Computed values

zinc-blende InP in F-43m, In-site Fe, charge -1, spin 2, about D2d symmetry, nucleus: P with 4 In at 2.56 to 2.57 Å, 6.42 Å from the atom with the most spin, mean of 4 alike
functional: r2SCAN on HSE06 geometries
net spin on the atom (in its Voronoi cell): 0.011 electrons

Ge-I, Fe at an interstitial site, at the measured lattice, charge +1, spin 3/2, about C3v symmetry, nucleus: Ge with 4 Ge at 2.45 to 2.52 Å and 1 Fe at 2.52 Å, 2.52 Å from the atom with the most spin, mean of 3 alike
functional: PBEsol on HSE06 geometries
net spin on the atom (in its Voronoi cell): 0.034 electrons

4H-SiC, Si-site Rh, 4H polytype, charge 0, spin 1/2, on the hexagonal site of Si, about Cs symmetry, nucleus: Si with 4 C at 1.84 to 1.89 Å, 3.12 Å from the atom with the most spin, mean of 2 alike
functional: HSE06
net spin on the atom (in its Voronoi cell): 0.011 electrons
net s spin on the atom (in its PAW sphere): -0.001 electrons
net p spin on the atom (in its PAW sphere): -0.002 electrons
net d spin on the atom (in its PAW sphere): 0.005 electrons

rutile SnO<sub>2</sub> in P4<sub>2</sub>/mnm, Sn-site Zn, charge -1, spin 1/2, about Cs symmetry, nucleus: Sn with 6 O at 2.00 to 2.13 Å, 2.13 Å from the atom with the most spin
functional: r2SCAN on HSE06 geometries
net spin on the atom (in its Voronoi cell): -0.007 electrons

ordered Hf<sub>0.5</sub>Zr<sub>0.5</sub>O<sub>2</sub> in Pc, O monovacancy neighboring O-site C, polar orthorhombic phase, Hf and Zr in alternate (001) planes, charge -1, spin 1/2, on the O site with 1 Hf and 2 Zr at a mean 2.11 Å and the O site with 2 Hf and 2 Zr at a mean 2.19 Å, about C1 symmetry, nucleus: Hf with 6 O at 2.09 to 2.29 Å and 1 C at 2.15 Å, 6.35 Å from the atom with the most spin
functional: PBEsol on HSE06 geometries
remark: this charge is never the stable one
net spin on the atom (in its Voronoi cell): 0.019 electrons

hafnon (HfSiO<sub>4</sub>), Hf-site Zn, charge -1, spin 1/2, about Cs symmetry, nucleus: Hf with 8 O at 2.08 to 2.30 Å, 2.16 Å from the atom with the most spin
functional: DD-PBE0 on HSE06 geometries
remark: this charge is never the stable one
net spin on the atom (in its Voronoi cell): -0.010 electrons

monoclinic HfO<sub>2</sub>, Hf-site Sc, charge +1, spin 1, about C1 symmetry, nucleus: Hf with 7 O at 2.04 to 2.24 Å, 2.16 Å from the atom with the most spin
functional: HSE06
remark: a lower, rearranged state exists
net spin on the atom (in its Voronoi cell): -0.011 electrons
net p spin on the atom (in its PAW sphere): -0.001 electrons
net d spin on the atom (in its PAW sphere): -0.011 electrons

diamond cubic Si in Fd-3m, S at a substitutional site neighboring Ga at a substitutional site, charge 0, spin 1/2, about C3v symmetry, nucleus: Si with 4 Si at 2.36 to 2.37 Å, 5.88 Å from the atom with the most spin, mean of 6 alike
functional: r2SCAN on HSE06 geometries
remark: probably depends on the cell's size
net spin on the atom (in its Voronoi cell): 0.009 electrons

baddeleyite (ZrO<sub>2</sub>), O monovacancy neighboring Zr-site Ti, charge +1, spin 1/2, on the O site with 3 Zr at a mean 2.09 Å, about C1 symmetry, nucleus: Zr with 7 O at 2.07 to 2.31 Å, 3.34 Å from the atom with the most spin
functional: r2SCAN on HSE06 geometries
net spin on the atom (in its Voronoi cell): 0.005 electrons

zinc-blende GaAs in F-43m, As-site Sn, charge 0, spin 1/2, about C1 symmetry, nucleus: As with 4 Ga at 2.45 to 2.48 Å, 3.98 Å from the atom with the most spin
functional: PBEsol on HSE06 geometries
remark: probably depends on the cell's size; sensitive to the k-mesh
net spin on the atom (in its Voronoi cell): 0.042 electrons

Si2N2O in Cmc21, B on Si's site next to P on Si's site, charge +1, spin 1/2, about C1 symmetry, nucleus: P with 1 O at 1.56 Å and 3 N at 1.63 to 1.66 Å, part of the defect, 4.17 Å from the atom with the most spin
functional: r2SCAN on HSE06 geometries
remark: not fully relaxed
net spin on the atom (in its Voronoi cell): 0.001 electrons

zinc-blende GaP, Ga monovacancy neighboring P-site Te, charge -1, spin 1/2, about Cs symmetry, nucleus: P with 3 Ga at 2.31 to 2.33 Å, 3.73 Å from the atom with the most spin, mean of 2 alike
functional: HSE06
net spin on the atom (in its Voronoi cell): 0.031 electrons
net s spin on the atom (in its PAW sphere): 0.003 electrons
net p spin on the atom (in its PAW sphere): 0.017 electrons

wurtzite GaN, Ga-site Ru, charge 0, spin 1/2, about Cs symmetry, nucleus: Ru with 4 N at 2.00 to 2.04 Å, part of the defect and with the most spin
functional: DD-PBE0 on HSE06 geometries
net spin on the atom (in its Voronoi cell): 0.685 electrons

cubic Y<sub>2</sub>O<sub>3</sub> in Ia-3, Y-site Ca neighboring Y-site Ca, charge -1, spin 1/2, on the Y site with 6 O at a mean 2.28 Å and the Y site with 6 O at a mean 2.28 Å, about C1 symmetry, nucleus: Y with 6 O at 2.23 to 2.32 Å, 2.32 Å from the atom with the most spin
functional: PBEsol on HSE06 geometries
remark: this charge is never the stable one
net spin on the atom (in its Voronoi cell): -0.008 electrons

β-Si<sub>3</sub>N<sub>4</sub> in P6<sub>3</sub>/m, Si-site Hf neighboring Si-site Al, charge 0, spin 1/2, about Cs symmetry, nucleus: Si with 4 N at 1.71 to 1.72 Å, 1.72 Å from the atom with the most spin
functional: DD-PBE0 on HSE06 geometries
net spin on the atom (in its Voronoi cell): 0.005 electrons

wurtzite AlN in P63mc, Hf on Al's site next to interstitial H, charge -1, spin 1/2, about C1 symmetry, nucleus: Al with 4 N at 1.88 to 1.90 Å, 3.2 Å from the atom with the most spin
functional: DD-PBE0 on HSE06 geometries
net spin on the atom (in its Voronoi cell): 0.007 electrons

anatase TiO<sub>2</sub> in I4<sub>1</sub>/amd, Ti-site Ni, charge +2, spin 1, about C2 symmetry, nucleus: Ti with 6 O at 1.81 to 2.16 Å, 2.16 Å from the atom with the most spin, mean of 2 alike
functional: DD-PBE0 on HSE06 geometries
remark: a lower, rearranged state exists
net spin on the atom (in its Voronoi cell): -0.016 electrons

h-BN in P6<sub>3</sub>/mmc, B-site Si neighboring B-site Be, at the measured lattice, charge +1, spin 1/2, about C1 symmetry, nucleus: Si with 4 N at 1.63 to 1.99 Å, part of the defect, 4.06 Å from the atom with the most spin
functional: DD-PBE0 on HSE06 geometries
net spin on the atom (in its Voronoi cell): 0.000 electrons

C in Fd-3m, Cd at a substitutional site, charge 0, spin 1, about C3v symmetry, nucleus: C with 4 C at 1.50 to 1.57 Å, 1.5 Å from the atom with the most spin, mean of 6 alike
functional: r2SCAN on HSE06 geometries
net spin on the atom (in its Voronoi cell): 0.006 electrons

beta-Ga<sub>2</sub>O<sub>3</sub> in C2/m, Ga-site Zn neighboring O-site S, charge 0, spin 1/2, on the Ga site with 4 O at a mean 1.84 Å and the O site with 3 Ga at a mean 1.91 Å, about Cs symmetry, nucleus: Ga with 5 O at 1.94 to 2.12 Å and 1 S at 2.32 Å, 2.32 Å from the atom with the most spin, mean of 2 alike
functional: HSE06
remark: this charge is never the stable one
net spin on the atom (in its Voronoi cell): -0.002 electrons
net s spin on the atom (in its PAW sphere): -0.003 electrons
net p spin on the atom (in its PAW sphere): -0.004 electrons